Compound & Symmetry & Method & Result \\
\hline
Hg$_3$OCl$_4$ & P2$_1$3 & r2SCAN & minimum mercury–oxygen bond distance d$_{min}$ 2.06 Å; minimum mercury–chlorine bond distance d$_{min}$ 2.32 Å \\
sodium trisulfide & C2/c & r2SCAN & nearest-neighbour S–S distance 2.10 Å; minimum sodium–sulfur bond distance d$_{min}$ 2.85 Å \\
Bi$_3$Ba$_9$N$_2$ & P-3m1 & r2SCAN+rVV10 & minimum barium–nitrogen bond distance d$_{min}$ 2.57 Å; minimum barium–bismuth bond distance d$_{min}$ 3.87 Å \\
C$_{34}$H$_{32}$CoN$_6$O$_6$ & P-1 & r2SCAN+rVV10 & minimum hydrogen–oxygen bond distance d$_{min}$ 0.99 Å; minimum hydrogen–carbon bond distance d$_{min}$ 1.08 Å; minimum carbon–oxygen bond distance d$_{min}$ 1.25 Å; nearest-neighbour N–N distance 1.26 Å; minimum nitrogen–carbon bond distance d$_{min}$ 1.34 Å; nearest-neighbour C–C distance 1.38 Å \\
hexagonal Laves phase Cr$_2$Ta & - & r2SCAN & nearest-neighbour Cr–Cr distance 2.39 Å; minimum tantalum–chromium bond distance d$_{min}$ 2.84 Å \\
Ag$_4$Y$_3$Sr & P4/mmm & r2SCAN & minimum yttrium–silver bond distance d$_{min}$ 3.11 Å; minimum strontium–silver bond distance d$_{min}$ 3.28 Å \\
orthorhombic Y$_3$Ge$_5$ & - & r2SCAN & nearest-neighbour Ge–Ge distance 2.54 Å; minimum yttrium–germanium bond distance d$_{min}$ 2.95 Å \\
CaPb3Zr4O12 & P1 & r2SCAN & minimum zirconium–oxygen bond distance d$_{min}$ 2.03 Å; minimum calcium–oxygen bond distance d$_{min}$ 2.43 Å; minimum lead–oxygen bond distance d$_{min}$ 2.45 Å \\